DFT results

LAK on r²SCAN geometries gives an O atom (bonded to 2 In, 1 Ga and 1 Zn; 3.47 Å from the defect) at an O vacancy (charge +2; the missing O was bonded to 1 In and 3 Zn; nearest metals Zn at 2.0 Å, Zn at 2.1 Å, In at 2.3 Å, Zn at 2.6 Å and In at 3.2 Å) in amorphous InGaZnO₄ (remark: such values missed their lab check; a learned potential made the glass) a C_Q(¹⁷O) of -1.50 MHz.